Calculated properties

Calculations on the reaction IrCp(CO)2* → IrCp(CO)* + CO* on Ir(211) precovered with 7.7 CO per nm² (1.82 nm² cell) with r2SCAN+rVV10//rev-vdW-DF2 (remark: the same calculation in rev-vdW-DF2 missed its lab check on clean surfaces' barriers) yield an E_TS relative to the gas-phase reactant of -3.55 eV and a transition-state energy relative to that on the clean surface, both referenced to the gas phase of 1.90 eV.

With RPBE//rev-vdW-DF2, we obtain for the bond-breaking step CH₃OH* → CH₃O* + H* on iodine-precovered molybdenum (321), 6.3 I nm⁻² (slab cell with a surface area of 1.11 nm²) (remark: the layer rearranges into a higher form than its reference, and a lower one may exist; any barrier to entering the layer is left out) an E_TS relative to the gas-phase reactant of 0.82 eV.

With r2SCAN+rVV10//rev-vdW-DF2, we obtain for the reaction Rh(Me-amd)(CO)₂* → Rh(CH₃NC(CH₃)NCH₂)(CO)₂* + H* on Rh(111) precovered with 10.2 O per nm² (1.57 nm² cell, Me-amd: N,N'-dimethylacetamidinate) (remark: the same calculation in rev-vdW-DF2 missed its lab check on clean surfaces' barriers; any barrier to entering the layer is left out; the slab's lower magnetic state isn't used) an E_TS relative to the gas-phase reactant of -1.47 eV.

With optB88-vdW//rev-vdW-DF2, we obtain for acac loss from adsorbed Ru(acac)2(CO)₂, giving Ru(acac)(CO)₂* and acac*, over Ru(0001) at a precoverage of 5.0 O atoms per nm² (1.59 nm² cell, acac: acetylacetonate) (remark: the same calculation in rev-vdW-DF2 missed its lab check on clean surfaces' barriers; a lower path may have been missed; any barrier to entering the layer is left out; DFT didn't follow the whole path) an E_TS relative to the gas-phase reactant of -1.88 eV.